{"compound": "adsorbate-free Si(001)-(2x1)", "system": "band of the bend of SiH bonded to Ge and two Si (2 modes per cell) at the reacting site after the step SiH2Cl2(g) → SiHCl2* + H* (at the two atoms of one dimer (bare Si and bare Ge)), cell area 2.4 nm²", "method": "PBEsol", "remark": "not checked against measurements; the product may have lower forms", "infrared intensity (per cell, field normal to the surface) [km/mol]": 0.4}
{"compound": "α-cristobalite SiO2(101) slab bearing 4.9 single silanols (≡Si-OH) per square nanometer of surface", "system": "band of the antisymmetric Mo-Cl stretch of Cl bonded to Mo (the higher in wavenumber of 2 such; one mode per cell) at the reacting site before the step O-MoCl4* + NH3 → O-MoCl3(NH2)* + HCl (earlier: MoCl5 binds at O-H and loses Cl as HCl), cell area 1.6 nm²", "method": "PBEsol", "remark": "not checked against measurements", "infrared intensity (per cell, field normal to the surface) [km/mol]": 0.2}